Q: What does PBEsol give for ordered TaGe0.5Si1.5 (space group Amm2) (lattice fixed to that of W2GeSi3)?
A: The average distance from each atom to its closest neighbor is 2.621 angstrom and the mean distance d_avg of the 10 nearest atoms from the Ta site is 2.639 angstrom.

Task: estimate the LDA result for Al1 La2 O6 Sc1 (space group P4/mmm) (lattice fixed to that of La2FeAlO6).
Answer: average distance from each atom to its closest neighbor 1.994 angstrom and mean distance d_avg of the 6 nearest atoms from the Sc site 1.911 angstrom

Q: What does PBE give for ordered Cd0.5Zn0.5S (space group P3m1) ([11-20] axis strained by +3%, remaining dimensions unchanged)?
A: The average distance from each atom to its closest neighbor is 2.426 angstrom, the shortest bond length from Zn to its first coordination sphere is 2.365 angstrom and the maximum first-shell Zn–neighbour separation r_max is 2.464 angstrom.

Q: What does PBEsol give for CsBr (space group Fm-3m) (on the lattice of CsI)?
A: The average distance from each atom to its closest neighbor is 3.816 angstrom and the mean distance d_avg of the 6 nearest atoms from the Br site is 3.816 angstrom.

Q: What does r²SCAN give for ordered Cd0.5Zn0.5O (space group Cm) (+2.25% [010]/[100] shear strain)?
A: The average distance from each atom to its closest neighbor is 2.042 angstrom, the shortest bond length from Cd to its first coordination sphere is 2.160 angstrom and the maximum first-shell Cd–neighbour separation r_max is 2.236 angstrom.

Q: What does PBEsol give for AgAl (space group P4/mmm) (on the lattice of AgIn)?
A: The average distance from each atom to its closest neighbor is 3.002 angstrom and the mean distance d_avg of the 12 nearest atoms from the Al site is 3.021 angstrom.

Task: estimate the LDA result for ordered ZnS0.875Se0.125 (space group P3m1) ([0001] axis strained by +3%, remaining dimensions unchanged).
Answer: average distance from each atom to its closest neighbor 2.323 angstrom, shortest bond length from Se to its first coordination sphere 2.383 angstrom and maximum first-shell Se–neighbour separation r_max 2.450 angstrom

Q: What does PBEsol give for a 2D sheet of ordered GaSe0.5S0.5?
A: The average distance from each atom to its closest neighbor is 2.394 angstrom, the distance between the outermost atomic planes is 4.697 angstrom, the a-axis length is 3.652 angstrom and the mean distance d_avg of the 4 nearest atoms from the Ga site is 2.404 angstrom.

Task: estimate the PBE result for ScGa2AlN4 (space group Pm) (+2% uniaxial strain along [010], other dimensions held).
Answer: average distance from each atom to its closest neighbor 1.959 angstrom, shortest bond length from Al to its first coordination sphere 1.896 angstrom and maximum first-shell Al–neighbour separation r_max 1.972 angstrom

Q: What does PBE+D3(BJ) give for Se4 V1 W1 (space group P-6m2) (lattice fixed to that of TaWSe4)?
A: The average distance from each atom to its closest neighbor is 2.526 angstrom and the mean distance d_avg of the 6 nearest atoms from the V site is 2.500 angstrom.

Task: estimate the PBEsol result for Mn1 Se1 Te1 (space group P21/c) ([001] axis strained by +2.4%, remaining dimensions unchanged).
Answer: average distance from each atom to its closest neighbor 2.479 angstrom, shortest bond length from Te to its first coordination sphere 2.531 angstrom and maximum first-shell Te–neighbour separation r_max 2.871 angstrom

Task: estimate the PBE result for Hf1 N5 Ti2 Zr2 (space group C2/m) ((001) biaxial strain, ε∥ = +2%, ε⊥ = 0).
Answer: average distance from each atom to its closest neighbor 2.208 angstrom, shortest bond length from N to its first coordination sphere 2.171 angstrom and maximum first-shell N–neighbour separation r_max 2.317 angstrom

Q: What does PBEsol give for Mo1 W6 (space group Fmmm) ((010) biaxial strain, ε∥ = +2%, ε⊥ = 0)?
A: The average distance from each atom to its closest neighbor is 2.748 angstrom, the shortest bond length from W to its first coordination sphere is 2.748 angstrom and the maximum first-shell W–neighbour separation r_max is 2.790 angstrom.

Q: What does PBE give for SC16 GaAs (space group Pa-3)?
A: The average distance from each atom to its closest neighbor is 2.462 angstrom, the a-axis length is 7.070 angstrom and the mean distance d_avg of the 4 nearest atoms from the Ga site is 2.529 angstrom.

Task: estimate the PBE result for MgZn5O6 (space group Cm) (+2.4% uniaxial strain along [100], other dimensions held).
Answer: average distance from each atom to its closest neighbor 2.011 angstrom, shortest bond length from Mg to its first coordination sphere 1.996 angstrom and maximum first-shell Mg–neighbour separation r_max 2.012 angstrom

Q: What does r²SCAN give for Pb3 S1 Sn3 Te5 (space group Pmmm) ([001] axis strained by +1.5%, remaining dimensions unchanged)?
A: The average distance from each atom to its closest neighbor is 3.159 angstrom, the shortest bond length from Te to its first coordination sphere is 3.192 angstrom and the maximum first-shell Te–neighbour separation r_max is 3.300 angstrom.

Q: What does PBE give for Ga1 O4 V1 (space group Pmc21) ((001) biaxial strain, ε∥ = -3%, ε⊥ = 0)?
A: The average distance from each atom to its closest neighbor is 1.859 angstrom, the shortest bond length from O to its first coordination sphere is 1.808 angstrom and the maximum first-shell O–neighbour separation r_max is 1.966 angstrom.

Q: What does PBE give for beta-NaS (space group P63/mmc) ([0001] axis strained by +1%, remaining dimensions unchanged)?
A: The average distance from each atom to its closest neighbor is 2.542 angstrom, the shortest bond length from S to its first coordination sphere is 2.171 angstrom and the maximum first-shell S–neighbour separation r_max is 2.171 angstrom.

Task: estimate the PBEsol result for O9 Ru1 Sr3 Ti1 Zr1 (space group P3m1) ([0001] axis strained by -2.4%, remaining dimensions unchanged).
Answer: average distance from each atom to its closest neighbor 2.101 angstrom, shortest bond length from Ru to its first coordination sphere 1.933 angstrom and maximum first-shell Ru–neighbour separation r_max 1.953 angstrom

Q: What does PBEsol give for Ge4 Ni1 Pd1 Pt2 (space group Pm) ([001] axis strained by -4.5%, remaining dimensions unchanged)?
A: The average distance from each atom to its closest neighbor is 2.419 angstrom, the shortest bond length from Ge to its first coordination sphere is 2.387 angstrom and the maximum first-shell Ge–neighbour separation r_max is 2.856 angstrom.

Q: What does PBE give for Al3 As1 In1 N3 (space group P3m1) (lattice fixed to that of InGa3N3As)?
A: The average distance from each atom to its closest neighbor is 2.045 angstrom and the average first-shell bond length around the Al site is 2.034 angstrom.

Q: What does PBE+D3(BJ) give for Se (space group P3121) (+3% biaxial strain in the (0001) plane, other dimensions held)?
A: The average distance from each atom to its closest neighbor is 2.434 angstrom, the shortest bond length from Se to its first coordination sphere is 2.434 angstrom and the maximum first-shell Se–neighbour separation r_max is 2.434 angstrom.

Q: What does PBEsol give for awaruite (FeNi3) ((001) biaxial strain, ε∥ = +2%, ε⊥ = 0)?
A: The average distance from each atom to its closest neighbor is 2.490 angstrom, the shortest bond length from Ni to its first coordination sphere is 2.490 angstrom and the maximum first-shell Ni–neighbour separation r_max is 2.515 angstrom.

Task: estimate the PBEsol result for Fe1 Mn1 Pd6 (space group P4/mmm) (lattice fixed to that of MnFeNi6).
Answer: average distance from each atom to its closest neighbor 2.469 angstrom and mean distance d_avg of the 12 nearest atoms from the Pd site 2.475 angstrom